Simulation summary

LDA predicts that CuInCl<sub>4</sub> [I-4, #82] (remark: doubtful: it includes the strain energy of another functional's geometry) has a formation energy of -1.0 eV per atom.